| Formula | Symmetry | Theory | Result |
|---|---|---|---|
| BiTeBr | #156 | r²SCAN+rVV10 | net magnetic moment μ 0.00 μB/atom |
| MgB2H6 | #148 | r²SCAN | V/N 8.6 A^3/atom |